First-principles data

InAlAsSb [R3m] | PBEsol | formation energy per atom -0.13 eV per atom
AgCu2Ge [F-43m], at 6 GPa | rSCAN | near-Fermi-level density of states (DOS, window half-width ≈ 0.2 eV) 0.214 states/eV per atom | mean magnitude of the group velocity on the Fermi surface 10.92 10⁵ m/s